Crystal  Symmetry  System  Theory  Result
Cr2GaC MAX phase  P63/mmc  (10-10) surface, 12.3 Å film  PBEsol  workfunction 4.00 eV
TiSSe  P3m1  sheet, 1 layer  PBEsol  DOS near EF (about ±0.2 eV) 0.271 states/eV per atom